- cubic Ag2O (Pn-3m), (111) surface, 5.4 Å film: DFT (r2SCAN) E_surf 0.67 J m⁻²
- (311)-oriented Al surface, film thickness 10.9 Å: EAM (force field) E_surf 1.01 J m⁻²; vs observed: Al (Fm-3m): mean surface energy 0.98 J/m² (crystal-vapor)